First-principles data

Within BEEF-vdW, Li substituting for Pd (site 2 of 3) in Zr3Pd4 (space group R-3) (1 in 16) is found to have a near-Fermi-level density of states (DOS, window half-width ≈ 0.4 eV) of 0.882 states/eV per atom.
Within PET-MAD-S 1.6 (machine-learned potential), a neutral vanadium-on-Pd antisite in Ti$_3$VPdSi$_3$ (space group Pm) (32-atom cell, μ$_i$ = μ$_i$(pure element)) is found to have an energy of formation of 0.38 eV.
Within HSE, substitutional As on the O site ($\mathrm{As_{O}}$) (4-fold site) in Ba$_2$LaTaO$_6$ (space group C2/m) (substituted fraction x = 1/24) is found to have a calculated E$_{LUMO}$ − E$_{HOMO}$ of 1.835 eV, a net magnetic moment of the simulation cell (spin only) of 1 μB and a highest spin magnetic moment among all atomic sites of 0.328 μB.
Within GGA-PBEsol, substitutional Ge on the As site ($\mathrm{Ge_{As}}$) in ordered In$_{0.25}$Ga$_{0.75}$As$_{0.5}$Sb$_{0.5}$ (space group Cmm2) (12.5% Ge substitution) is found to have a calculated E$_{LUMO}$ − E$_{HOMO}$ of 0.000 eV.
The (110) surface of VW$_2$GeSi$_5$ (space group I4mm) (9.0 Å slab) was studied in r²SCAN, where its specific surface energy equals 2.25 J/m².
Substitutional Pd on the Cu site ($\mathrm{Pd_{Cu}}$) (site 2 of 4) in ordered Sr$_{0.25}$Ca$_{0.75}$Cu (space group P3m1) (substituted fraction x = 1/16) was studied in HSE, where its near-Fermi-level density of states (DOS, window half-width ≈ 0.4 eV) equals 0.504 states/eV per atom.
Within r²SCAN, Cu$_2$ZnSnSeTe$_3$ (space group Cm) is found to have a near-Fermi-level density of states (DOS, window half-width ≈ 0.4 eV) of 0.127 states/eV per atom.
Substitutional Sr on the La site ($\mathrm{Sr_{La}}$) (site 1 of 2) in La$_3$TiPd$_{12}$ (space group P4/mmm) (substituted fraction x = 1/6) was studied in WC, where its near-Fermi-level density of states (DOS, window half-width ≈ 0.4 eV) equals 0.366 states/eV per atom.
ScNi$_4$Zn (space group F$\bar{4}$3m) was studied in GGA-PBEsol, where its near-Fermi-level density of states (DOS, window half-width ≈ 0.4 eV) equals 0.762 states/eV per atom.
The (110) surface of V$_3$W$_6$Cr$_2$ (space group C2/m) (12.7 Å slab) was studied in HSE, where its near-Fermi-level density of states (DOS, window half-width ≈ 0.2 eV) equals 0.472 states/eV per atom.
A (001) film of MoRu6 (about 12 Å thick ({210} on the underlying cubic axes), with Fe for the outermost Ru) was studied in DFT-LDA, where its calculated bandgap equals 0.00 eV.
Within HSE, Pd substituting for Pb in galena (PbS) (space group Fm-3m) (1 in 16) (remark: doubtful: it includes the strain energy of another functional's geometry) is found to have a substitution energy E$_{sub}$ of 2.59 eV.